At the PBE0-D3(BJ) on r2SCAN+rVV10 geometries level, the reaction Si-O + HF → Si-F + H-O of one molecule with one Si-O bond in Si₄O₅N₂ in the amorphous state (for one reaction site picked to give a low-energy product, where O joining 2 Si at 91° is displaced from Si bonded to 2 O and 2 N, breaking a 1.65 Å bond) (remark: a learned potential made the glass) shows a calculated supercell bandgap at the Γ point prior to insertion of the molecule of 6.07 eV and a calculated Γ-point electronic gap of the cell in the initial state (molecule in place, not yet reacted) of 6.20 eV.
According to LC-ωPBE-D3(BJ)/SMD//B3LYP-D4, the aqueous cleavage of the Si-Si bond of SiF3-SiH3 (a cluster model of silicon) by OH⁻ (3 further explicit waters, etchant at 1 mol/L, associative path) (remark: this method missed its lab check) has a Gibbs energy ΔG of the post-reactive complex relative to the reactants at infinite separation (25 °C) of -171.8 kJ/mol.
According to r2SCAN+rVV10 on r2SCAN geometries, the recoil ejection of F from the surface of fluorinated α-Al2O3(1-102), with 8.2 terminal F and 8.2 bridging F per nm² (kick along the outward normal to the F atom, which has 1 F-Al bond to the surface and lies 0.01 Å below the highest atom, 1.22 nm² cell at 0 K) (remark: not checked against measurements) has an energy cost of removing a neutral fluorine atom with all atomic positions fixed of 7.05 eV.
According to transition-state theory on rev-vdW-DF2//r2SCAN+rVV10, the reaction [C4H11O3Si]* + Ru(tmm)(CO)3 → [C4H11O3Si]Ru(tmm)(CO)2* + CO (Ru(tmm)(CO)3 = tricarbonyl(trimethylenemethane)ruthenium) at a full inhibitor layer of butyltrihydroxysilane (bound by Si(nBu)(OH)3 → SiC4H11O3* + H*; 2.8 per nm²), less one molecule per cell, on methylated amorphous SiO2 (a model of SiOCH), with 2.8 Si-CH3 and 1.4 OH per nm² (1.45 nm² cell, gas at 10 Pa) (remark: not checked against measurements; an unconfirmed saddle; one patch of a glass that a learned potential made; the slab may have a lower form; with estimated vibrations) has a log10(net TOF / s⁻¹) at 150 °C, without competing reactions of -16.4, a log10(net TOF / s⁻¹) at 250 °C, without competing reactions of -13.4 and a log10(net TOF / s⁻¹) at 350 °C, without competing reactions of -11.3.
According to r2SCAN+rVV10, the etch step *MoO + *F → MoOF(g) (the Mo is an adatom, and takes F from the terrace) on Mo(110) with 3.6×10¹⁴ F/cm² on its terrace (periodic surface cell, 1.12 nm² in area) (remark: not checked against measurements; the open-shell product is less sure) has a maximum energy climb along the path through desorption, from any state to a later one of 5.43 eV.
At the r2SCAN+rVV10 level, the 12-cation-layer rutile (P42/mnm) TiO₂(001) slab in vacuum (unpassivated) (remark: not checked against measurements; the k-mesh can miss a band edge) shows an electron affinity measured from the bulk E_C to the mean of the two surface vacuum levels of 3.75 eV.
According to harmonic transition-state theory on optB88-vdW//rev-vdW-DF2, dissociation of adsorbed SiH₃N(CH₃)₂ into adsorbed SiH₂N(CH₃)₂ and an adsorbed H atom on Si-terminated IrSi(011) (axes b < a < c) (remark: the same calculation in rev-vdW-DF2 missed its lab check on barriers; it probably has a faster way to split; the saddle is mainly another motion than the bond's breaking) has a log10 of the reverse rate constant in s⁻¹ at 300 °C, per site at unit coverages of 0.7 and a log10 of the reactive uptake coefficient per gas-surface collision at T = 300 °C of 0.0.
At the r2SCAN+rVV10 level, Si(100)-(2×1) passivated with one Cl per dimer atom, in which 1.7 Cl/nm² have been swapped for F (periodic surface cell, 1.18 nm² in area) (remark: from a provisional projection) shows an initial mean ICOHP of intact Si–Si backbonds, surface Si later bonded to 1 added F of -5.29 eV and a final-state average ICOHP of the unbroken back bonds to Si of surface Si atoms having 1 added F neighbours of -5.44 eV.
At the r2SCAN+rVV10 level, a loss peak (mostly the Ge-H stretch of GeH bonded to three Ge) in the infrared difference spectrum (after less before, reacting groups only, field normal to the surface, 20 cm-1 line width) of the step Ge-H* + MoO2Cl2 → Ge-MoO2Cl* + HCl on hydrogen-terminated germanium (100)-(2×1) with one hydrogen atom at each end of every dimer (computational cell 1.3 nm² in area) (remark: the product may have lower forms) shows an ω_harm of 2061 1/cm.
According to harmonic free energies on RPBE//rev-vdW-DF2, the F(ads) layer on the Mo/Si-terminated (110) facet of tetragonal MoSi₂ (slab area 1.25 × 10⁻¹⁴ cm² per cell) (remark: not checked against measurements; rough, and ignores reactions; a lower bound, as no denser layer was counted) has an equilibrium coverage at 200 °C and 10 Pa F₂ of 16.8 per nm², an equilibrium coverage at 300 °C and 10 Pa F₂ of 16.8 per nm² and an equilibrium coverage at 400 °C and 10 Pa F₂ of 16.8 per nm².
At the scalar-relativistic r2SCAN level, a free pair of neutral beryllium atoms (for the lowest-energy unrestricted determinant found) shows a net number of unpaired electrons at 0.05 Å of 2, a net number of unpaired electrons at 0.07 Å of 2, a net number of unpaired electrons at 0.1 Å of 2, a net number of unpaired electrons at 0.125 Å of 2, a net number of unpaired electrons at 0.15 Å of 2 and a net number of unpaired electrons at 0.2 Å of 2.
According to r²SCAN, H_i defect in amorphous In-Ga-Zn oxide, cation ratio In:Ga:Zn = 2:1:1 (171-atom supercell, sample 4, E_F at the CBM, referenced to ½H₂) (remark: a learned potential made the glass; not checked against measurements) has a ΔE_f of the most stable configuration among the sites, q = +1 of -1.35 eV and an energy of formation at the most favourable site (charge -1, only the hydride included at -1) of 0.77 eV.
At the transition-state theory on optB88-vdW//r2SCAN+rVV10 level, the reaction O-H* + PCl3 → O-PCl2* + HCl on amorphous HfO₂ with 6.7×10¹⁴ OH/cm² (in-plane cell area 1.19 nm², pressure of the gas 10 Pa) (remark: r2SCAN+rVV10 missed its lab check on sticking probabilities; one patch of a glass that a learned potential made; other bonds change too; with estimated vibrations) shows a log10 of the surface reaction rate constant relative to the adsorbed state, k in s⁻¹, T = 250 °C of 5.9.
At the r2SCAN-D4//ωB97X-D3(BJ) level, the gas-phase ion-pair formation e⁻ + RuF(OH) → RuF⁺ + OH⁻ + e⁻ (remark: not checked against measurements) shows a thermodynamic threshold (T = 0 K) of 10.82 eV.
At the rev-vdW-DF2 level, Ga adatom on a free-standing 1H-NbS₂ monolayer containing a single top-layer S vacancy (adatom binding site reached from the lower side) shows an atoms-in-molecules (AIM) charge on Ga of 0.65 e, a Hirshfeld spin moment of Ga of 0.00 μB, a N↑ − N↓ of 0 μB, a distance of closest approach between Ga and S atoms of 2.65 Å and a distance of closest approach between Ga and Nb atoms of 3.36 Å.
At the r²SCAN level, an O atom (bonded to 1 In and 3 Zn; 2.55 Å from the defect) at interstitial H (charge -1; as H on metal; nearest metals Zn at 1.7 Å, Zn at 1.7 Å, Zn at 1.8 Å, Zn at 2.8 Å and In at 3.2 Å) in amorphous indium zinc oxide with an atomic In:Zn ratio of 1:2 (remark: such values missed their lab check; a learned potential made the glass; it may ionize in a larger cell; usually not the lowest form at this charge) shows a ¹⁷O quadrupolar coupling constant C_Q of 1.34 MHz and an asymmetry parameter of the nuclear quadrupole interaction of 0.49.